Computed values

Be2Cd4Se3Te3 [P3m1] / PBEsol / electron effective mass 0.08 m_e
ordered BeI1.25Br0.75 [P1, no. 1], biaxially strained by -0.5% in the (001) plane / GLLB-SC / electron effective mass 0.89 m_e
ZrMoO5 [I4mm] / LDA (remark: doubtful) / electron effective mass 0.39 m_e
ordered AlSe0.75S0.25 [P3m1, no. 156], biaxially strained by +0.8% in the (0001) plane / r2SCAN+D3(BJ) / electron effective mass 0.48 m_e
GaInO3 II, uniaxially strained by -1.5% along [0001] / PBEsol / electron effective mass 0.19 m_e
platinum diphosphide (PtP2) [Pa-3, no. 205], using the PtAs2 cell parameters / PBE (remark: doubtful: the gap is so narrow that the bands may be inverted) / electron effective mass 0.12 m_e
MgZn4O5 [I-4m2], at 2.5 GPa / r2SCAN / electron effective mass 0.24 m_e
ordered WSe1.75Te0.25 [P3m1, no. 156], biaxially strained by +3% in the (0001) plane / PBE+D3(BJ) / electron effective mass 0.46 m_e
double perovskite Ca2O6SiTi / PBEsol / electron effective mass 0.97 m_e
MgO [Fm-3m], +3% uniaxial strain along [111] / r2SCAN / electron effective mass 0.35 m_e
GaAl6SbAs6 [Imm2] / PBE / electron effective mass 0.11 m_e
Ca3BN3 [P4/mmm], +1.5% uniaxial strain along [100] / LDA / electron effective mass 0.36 m_e
IMgPZn [P3m1, no. 156] / PBEsol / electron effective mass 0.19 m_e
HfO8PbSi2 [Imm2, no. 44] / LDA / electron effective mass 0.29 m_e
ordered Ge1.5Si1.5N4 [R-3m, no. 166] / PBE / electron effective mass 0.33 m_e
CdHgMgSe3 [P3m1, no. 156] / LDA (remark: doubtful: the gap is so narrow that the bands may be inverted) / electron effective mass 0.03 m_e
O6Si2Ti [C2, no. 5] / r2SCAN (remark: doubtful) / electron effective mass 6.56 m_e
Mg3SeTe2 [C2/m, no. 12] / r2SCAN (remark: doubtful) / electron effective mass 0.25 m_e
CdI2-type hafnium disulphide, applied [1-100]–[0001] shear of +1.12% / PBE+D3(BJ) (remark: doubtful) / electron effective mass 0.55 m_e
SiGe [C2/c], at 1 GPa / PBEsol (remark: doubtful) / electron effective mass 0.26 m_e
ordered WS1.25Se0.75 [Pm, no. 6], biaxially strained by +0.5% in the (001) plane / r2SCAN / electron effective mass 0.43 m_e
calcium phosphide (Ca3P2) [P-3m1, no. 164] / GLLB-SC / electron effective mass 0.60 m_e
ordered AlAs0.5Sb0.5 [P-4m2, no. 115], biaxially strained by +3% in the (001) plane / PBEsol / electron effective mass 0.11 m_e
GeN2OSi [Cm, no. 8], -1.5% (001) biaxial strain, out-of-plane dimension fixed / PBEsol / electron effective mass 0.45 m_e
ordered GaP0.8As0.2 [R3m, no. 160] / PBEsol (remark: doubtful) / electron effective mass 0.32 m_e
Br3Cl3Cs2Pb2 [P-4m2, no. 115] / PBE / electron effective mass 0.26 m_e
ordered Mg0.5Zn0.5Se [R-3m, no. 166] / WC (remark: doubtful: the gap is so narrow that the bands may be inverted) / electron effective mass 0.21 m_e
double perovskite BYNO, biaxially strained by +0.75% in the (001) plane / r2SCAN (remark: doubtful) / electron effective mass 0.71 m_e
SSe2Te2Zn5 [Imm2, no. 44], uniaxially strained by -2.4% along [100] / PBEsol / electron effective mass 0.10 m_e
Al2NbO8Ta [P2, no. 3] / PBEsol / electron effective mass 1.60 m_e
WS2 [P63/mmc], +1.5% uniaxial strain along [1-100], other dimensions held / LDA (remark: doubtful) / electron effective mass 0.52 m_e
Cd6SSeTe4 [P3, no. 143], uniaxially strained by -2.4% along [1-100] / LDA (remark: doubtful: the gap is so narrow that the bands may be inverted) / electron effective mass 0.05 m_e